Calculated properties

Task: estimate the PBE0-D3(BJ)//ωB97X-D3(BJ) result for the gas-phase protolysis TaH3Cp2 + CH3CH2OH → TaH3(CH3CH2O)Cp + CpH (remark: the same calculation in ωB97M-V missed its lab check on activation energies; part of the path wasn't followed, so the barrier may be higher).
Answer: enthalpy of activation at 298 K (singlet pathway, from separated reactants) 127.2 kJ mol⁻¹

Task: estimate the PBEsol result for the band of the torsion of OH bonded to Hf (one mode per cell) at the reacting site before the step Hf-O-H* + SiMe3(NMe2) → Hf-O-SiMe3* + HNMe2 (earlier: HfCl4 binds at O-H and loses Cl as HCl, then H2O replaces the grafted group's Cl with OH, releasing HCl (three times)) on Q³ α-cristobalite SiO2(101) surface (4.9 SiOH nm⁻²) (slab model with a cell area of 1.6 nm²) (remark: not checked against measurements; less sure, as it couples to atoms that were held).
Answer: IR band intensity per simulation cell (electric field along the surface normal) 15 km/mol

Task: estimate the HSE06 on r2SCAN geometries result for an O atom (bonded to 4 In at 2.05 to 2.28 Å) in amorphous In-Zn oxide (In:Zn = 5:1) (defect-free, quenched sample 6) (remark: such values missed their lab check; a learned potential made the glass).
Answer: ¹⁷O quadrupole coupling C_Q (eQV_zz/h) 2.14 MHz

Task: estimate the r2SCAN+rVV10 result for the ligand transfer F* + TiCl4 → Cl* + TiFCl3, which hands Cl to the added Al atom (originally bonded to 5 F; already with 2 Cl in place of as many F) on α-AlF3(01-12) carrying one AlF3 adspecies (in-plane supercell area: 1.92 nm2).
Answer: ZPE correction to E_ads before reaction 0.04 eV

Q: What does harmonic transition-state theory on RPBE//rev-vdW-DF2 give for the SiCl* + H* -> HCl* + Si* step on the Rh(211) slab (remark: a lower path, on which other bonds change too, may exist; the path's real top is probably higher; probably too high; only an estimate, as no saddle converged; a reactant or product has no intact minimum)?
A: The log10(k_f/s⁻¹) at 200 °C, per site at unit coverages is -11.8, the log10(k_f/s⁻¹) at 300 °C, per site at unit coverages is -7.2 and the log10(k_f/s⁻¹) at 400 °C, per site at unit coverages is -3.9.

Task: estimate the r2SCAN result for an O atom (bonded to 4 Zn; 2.82 Å from the defect) (the higher in shift of 2 such) at interstitial H (charge -1; as H on metal; nearest metals Zn at 1.8 Å, In at 2.0 Å, Zn at 2.8 Å, Zn at 3.0 Å and In at 3.0 Å) in amorphous In-Zn-O with In:Zn = 1:2 (remark: not checked against measurements; a learned potential made the glass; usually not the lowest form at this charge; without the cell's charged background, about 0.2 eV higher per unit of positive charge; with the core hole its sign may differ).
Answer: initial-state O 1s core-level shift (CLS) from the mean O binding energy in the defect-free film 0.20 eV and initial-state oxygen 1s core-electron binding energy minus that of the same atom without the defect -0.09 eV

Q: What does rev-vdW-DF2 on r2SCAN+rVV10 geometries give for the reaction Nb-O + NH3 → Nb-NH2 + H-O of one molecule with one Nb-O bond in a-Nb2O5 (attack on the Nb of an NbO5 unit at one 3.39 Å bond chosen for a low saddle point, leaving O shared by 2 Nb at 113° and 134° to that bond) (remark: not checked against measurements; a learned potential made the glass; other bonds change too; the search is unsure in glasses with a metal; counted from a lower form of the glass)?
A: The relative energy ΔE of the reactant complex (free gas + empty glass = 0) is -0.94 eV.

Task: estimate the harmonic transition-state theory on rev-vdW-DF2 result for the dissociation of adsorbed NHN into adsorbed N2 and H on Ir(100) (remark: this method missed its lab check on barriers).
Answer: log10 of the rate constant of the forward reaction in s⁻¹ at 200 °C 4.7, log10 of the rate constant of the forward reaction in s⁻¹ at 300 °C 6.3, log10 of the rate constant of the forward reaction in s⁻¹ at 400 °C 7.3 and log10 of the reverse rate coefficient in s⁻¹ per surface site at 300 °C, for unit coverages of the reacting species -0.2

Task: estimate the RPBE//r2SCAN+rVV10 result for the ligand transfer O* + GeF4 → O-GeF3* + F*, which hands F to a top Hf atom (originally bonded to 6 O) on adsorbate-free m-HfO2(-111) (in-plane supercell area: 1.31 nm2) (remark: not checked against measurements; a higher saddle may lie on the way; the saddle covers only a later part of the step).
Answer: activation energy E_a, referenced to the adsorbed state -0.35 eV, transition state energy with respect to the separated reactants -1.15 eV and max_(i<j) (E_j − E_i) along the reaction path 0.02 eV

Q: What does LDA give for cadmium-doped ZnS, hexagonal BN-like polymorph with planarity enforced, 41.7% cation-site doping (0 GPa, Zn28Cd20S48 quasirandom supercell, single configuration) (remark: not checked against measurements)?
A: The lattice parameter a is 4.077 angstrom and the c-axis lattice constant is 5.627 angstrom.

Q: What does HSE06 (partly with r2SCAN force constants) + T-matrix and Boltzmann transport give for Ti on the Zn site in ZnInGaO4 in R3m, No. 160 (modeled as ordered, q = +2 defects at 1E20/cm³, no phonon scattering by electrons or holes) (remark: the same calculation in r2SCAN missed its lab check on dopants that give free carriers; the real, disordered material conducts heat much less well)?
A: The average phonon-defect scattering rate at 1.5 THz due to the mass difference only is 0.035 ns⁻¹.

Q: What does HSE06 on r2SCAN geometries give for a Zn atom (bonded to 4 O; 2.41 Å from the defect) at interstitial H (charge -1; as a hydroxyl; nearest metals Zn at 2.2 Å, In at 2.4 Å, Zn at 2.4 Å, Zn at 2.7 Å and Zn at 3.0 Å) in a-In–Ga–Zn–O with cation ratio In:Ga:Zn = 1:1:2 (remark: such values missed their lab check; a learned potential made the glass; it may ionize in a larger cell; metals trap two of the electrons, and in HSE06 such forms are almost never as stable as charge +1)?
A: The C_Q (e²qQ/h) of ⁶⁷Zn is 23.9 MHz.

Task: estimate the LC-ωPBE-D3(BJ)/SMD//B3LYP-D4 result for the aqueous cleavage of the Si-N bond of Si(NH2)F2-NHSiH3 (a cluster model of silicon nitride) by HF with H3PO4 (3 further explicit waters, etchant at 1 mol/L, its parts already together, associative path) (remark: this method missed its lab check).
Answer: Gibbs free energy of the reactant complex relative to the separated reactants at 25 °C 32.3 kJ mol⁻¹, Gibbs free energy at 25 °C of adduct intermediate Int1 referenced to the infinitely separated reactants -41.3 kJ mol⁻¹, ΔG(isolated reactants → TS2) at 25 °C (Si-F formation and 2 H transfers in TS2) 0.2 kJ mol⁻¹, second-intermediate free energy referenced to the free reactants (adduct, 25 °C) -35.4 kJ mol⁻¹, G_rel of the 3rd TS (2 H transfers, T = 25 °C, separated reactants as reference) -34.2 kJ mol⁻¹ and Gibbs energy of the third reaction intermediate (adduct) minus the summed Gibbs energies of the individual reactants at 25 °C -105.8 kJ mol⁻¹

Q: What does r2SCAN give for Ca on the Ga site complexed with F on the N site in GaN (charge +1, Cs symmetry, local vibrational mode: the only one, mainly a stretch of Ca-F, in a phonon gap) (remark: its lab check passed, but had no case like this)?
A: The vibrational frequency in the harmonic approximation is 413 cm^-1 and the harmonic wavenumber (⁴⁴Ca in place of ⁴⁰Ca at a Ca 2.21 Å from the defect's F) is 408 cm-1.

Q: What does rev-vdW-DF2 give for an ordered monolayer of the phosphonic acid C8H19O3P (R-PO(OH)2 → RPO3H* + ½ H2, R = octyl) on bare (111)-oriented platinum surface (1-molecule cell, 3.75 molecules/nm²)?
A: The tail gauche bond count is 0 per cell, the average number of bonds anchoring the adsorbate to the surface is 2 per molecule and the average distance from the adsorbate's O to the surface Pt atoms it is bonded to is 2.17 angstrom.

Q: What does DD-PBE0 on HSE06 geometries give for Hf on the Ge site complexed with N on the O site in α-quartz GeO2 (q = +1, S = 1, approximate C1 symmetry) (remark: such values missed their lab check; not corrected for spin contamination; values under 150 MHz may be the supercell's)?
A: The spin-spin contribution to the zero-field splitting D is 53607 MHz and the magnitude of the zero-field splitting parameter E (spin-spin contribution only) is 25 MHz.

Task: estimate the r2SCAN+rVV10//rev-vdW-DF2 result for SiH3SiH2 adsorbed on Ru/Si-terminated CsCl-type RuSi(110) precovered with 8.2 Si per nm² (0.97 nm² cell) (remark: the same calculation in rev-vdW-DF2 missed its lab check on clean surfaces; the surface itself rearranges; an adsorbed state may be short-lived).
Answer: energy of formation from SiH4(g) and H2(g) -0.95 eV

Q: What does r2SCAN+rVV10//rev-vdW-DF2 give for the reaction HiPr-amd* → iPr-amd* + H* on Al/Cu-terminated η2-CuAl(001) (axes b < c < a) (HiPr-amd: N,N'-diisopropylacetamidine, iPr-amd: N,N'-diisopropylacetamidinate) (remark: the same calculation in rev-vdW-DF2 missed its lab check; the barrier may be far too high, as the path may not begin at the reactant's lowest pose)?
A: The activation barrier relative to the adsorbed reactant is 0.99 eV and the energy of the activated complex relative to the reactant in the gas phase is -1.05 eV.

Q: What does HSE06 on r2SCAN geometries give for a Zn atom (with a share of the trapped electrons; neighbours O at 2.03, 2.06 and 2.06 Å; nearest metal Zn at 2.45 Å; 2.31 Å from the defect) at interstitial H (charge -1; as a hydroxyl; nearest metals Zn at 2.3 Å, Zn at 2.5 Å, Zn at 2.5 Å, Zn at 2.6 Å and Zn at 2.9 Å) in a-In–Ga–Zn–O with cation ratio In:Ga:Zn = 1:1:4 (remark: such values missed their lab check; a learned potential made the glass; metals trap two of the electrons, and in HSE06 such forms are almost never as stable as charge +1; includes a lasting rearrangement of the glass)?
A: The C_Q (e²qQ/h) of ⁶⁷Zn is -14.6 MHz and the EFG tensor asymmetry is 0.24.

Q: What does r2SCAN give for N_O with added H near the a-Al2O3/a-InGaZnO4 interface (z = 2.7 Å into amorphous InGaZnO4, with z = 0 at interface 2) (remark: one site in one model; a nearby site is lower; a lower state of another sort isn't counted; includes a wider rearrangement of the stack; an unsure charge correction; the passivant doesn't stay bonded at the defect; its depth differs with its charge; not checked against measurements)?
A: The dissociation energy for release of a free H atom, defect charge q = +3 in both initial and final states is 4.21 eV.

Task: estimate the optB88-vdW//rev-vdW-DF2 result for the reaction CH3CH2I* → CH2CH2I* + H* on Ru(0001) precovered with 1.3 dmpd per nm² (1.59 nm² cell, dmpd: 2,4-dimethylpentadienyl) (remark: the same calculation in rev-vdW-DF2 missed its lab check on clean surfaces' barriers; any barrier to entering the layer is left out; the saddle is mainly another motion than the bond's breaking; a reactant or product has no intact minimum; further bonds break past the saddle).
Answer: energy of the activated complex relative to the reactant in the gas phase -1.10 eV

Q: What does HSE06 give for Gd,Ge-codoped t-Hf0.5Zr0.5O2 (P42/nmc) with 6.25% Gd and 3.12% Ge on the cation sublattice and 1.56% of O sites vacant for charge compensation (0 GPa, Zr15Hf14Gd2GeO63 quasirandom supercell, single configuration) (remark: not checked against measurements; 4f levels left out)?
A: The calculated energy gap (counting any defect levels) is 5.8 eV.

Q: What does r2SCAN+rVV10 give for a shorted capacitor of polar (Pca21) Hf0.5Zr0.5O2 (001) between Cr(110) electrodes (8 cation planes thick, ordered alloy, bcc Cr strained to fit the film, abrupt single-domain model, polarization counted from cubic fluorite, polarized from bottom to top, with one O moved from the film's outermost layer into the electrode at the bottom interface, one per 79 Å², neutral cell, planes counted from the interface that the polarization points away from) (remark: not checked against measurements; the electrode is strained by up to 5.4%)?
A: The shift of the local bands in cation layer 7 caused by the defect, measured from the Fermi energy is -0.03 eV and the shift of the local bands in cation layer 8 caused by the defect, measured from the Fermi energy is 0.00 eV.

Q: What does HSE06 give for Hf on the Al site complexed with Si on the Al site in α-Al2O3 in R-3c, No. 167 (charge -1, spin 1/2, about C3 symmetry, nucleus: O with 4 Al at 1.86 to 1.98 Å, 3.0 Å from the atom with the most spin, mean of 3 alike) (remark: this charge is never the stable one)?
A: The a_iso(¹⁷O) is -33.8 MHz, the axial component of the ¹⁷O hyperfine tensor, (A∥ − A_iso)/2 is -3.46 MHz, the e²qQ/h for ¹⁷O is 2.35 MHz, the asymmetry parameter of the electric-field-gradient (EFG) tensor is 0.42, the N↑ − N↓ in the atom's Voronoi cell is 0.042 electrons and the s-orbital spin population in the atom's PAW sphere is 0.004 electrons.

Task: estimate the RPBE result for Mo substituting for Si at the Σ5 (310)[001] symmetric tilt grain boundary in fluorite CoSi2 (one solute atom per 0.89 nm²) (remark: not checked against measurements; the fracture surfaces are metastable; the host has moments that may be an artifact).
Answer: Rice-Wang change in cleavage work per impurity atom (negative when embrittling), impurity at its minimum-energy site on either cleaved surface -1.12 eV

Q: What does DD-PBE0 on HSE06 geometries give for Hg on the Sn site in rutile SnO2 in P42/mnm, No. 136 (charge -1, spin 1/2, about C2h symmetry, nucleus: Sn with 6 O at 1.97 to 2.08 Å, 3.22 Å from the atom with the most spin, mean of 2 alike)?
A: The N↑ − N↓ in the atom's Voronoi cell is -0.001 electrons.

Task: estimate the r2SCAN+rVV10 result for rock salt Al0.67Sc0.33N with Zn on 8.33% of the cation sites and Si on 8.33% of the cation sites (stress-free, one quasi-random Al24Sc16Si4Zn4N48 cell).
Answer: ECN(Al) 5.7, mean bond length around Al 2.057 angstrom, ECN(Sc) 5.8, mean bond length around Sc 2.167 angstrom, ECN(Zn) 5.6 and mean bond length around Zn 2.168 angstrom

Q: What does HSE06 ΔSCF on r2SCAN+rVV10 geometries give for a C atom (bonded to 3 H and C) of intact adsorbed acetic acid on pristine β-Ga2O3(010) (areal coverage of 0.73 per square nanometer) (remark: not checked against measurements; the surface is metastable, as it has a lower form; at best metastable, as a reacted form is lower; a bond of the surface opens)?
A: The chemical shift ΔE_b of the carbon 1s binding energy relative to carbon bonded to 3 hydrogen atoms and to carbon in AcOH vapour is -1.36 eV.

Task: estimate the PBEsol ΔSCF on HSE06 geometries result for a Hf atom (bonded to 5 O at 2.07 to 2.31 Å and 1 Hf at 3.16 Å; 1.8 Å from the defect's centre; 1.6 Å into the monoclinic HfO2 from the interface) at an O vacancy (charge -1; spin moment 1 μB; 0.8 Å into the monoclinic HfO2 from the interface) in a stack of monoclinic HfO2(001) on amorphous SiO2 (remark: atoms' shifts narrowly missed their lab check; one small model of the interface; the mean of any spin-split line; the frozen core made Hf's shifts 21% too large in test molecules).
Answer: E_B(Hf 4f) − mean E_B(Hf 4f, interior of defect-free monoclinic HfO2) -1.45 eV

Task: estimate the r2SCAN+rVV10 result for a slab model of the orthorhombic Pca21 Hf0.5Zr0.5O2 (010) surface (free-standing, 4 cation layers) (P ∥ c, alternating Hf/Zr planes, 2 H2O(ads)/27 Å² on each face) (remark: not checked against measurements).
Answer: diagonal component of the surface stress tensor along the 5.06 Å cell edge (tension positive) -1.18 N/m, surface stress τ transverse to the 5.06 Å unit-cell edge (τ > 0 tensile) -1.64 N/m and absolute shear surface stress along the 5.06 Å lattice vector 0.13 N/m

Task: estimate the PBEsol result for the band of the scissor of CH2 bonded to two C (one mode per cell) at the reacting site after the step N-H* + Ru(EtCp)(dmpd) → N-Ru(EtCp)* + Hdmpd (dmpd = 2,4-dimethylpentadienyl) on β-Si3N4(0001) surface terminated with 6.0 NH2 and 6.0 NH per nm² (slab model with a cell area of 1.5 nm²) (remark: such values missed their lab check in r2SCAN+rVV10; the product may have lower forms).
Answer: vibrational frequency in the harmonic approximation 1392 cm^-1

Task: estimate the harmonic transition-state theory on optB88-vdW//rev-vdW-DF2 result for the elementary step Ru(C2H5)F4* → Ru(C2H4)F4* + H* at the Al/Ru-terminated (110) surface of RuAl (remark: the same calculation in rev-vdW-DF2 missed its lab check on barriers).
Answer: log10 of the rate constant of the forward reaction in s⁻¹ at 200 °C 2.8, log10 of the rate constant of the forward reaction in s⁻¹ at 300 °C 4.5, log10 of the rate constant of the forward reaction in s⁻¹ at 400 °C 5.7 and log10 of the reverse rate coefficient in s⁻¹ per surface site at 300 °C, for unit coverages of the reacting species 0.9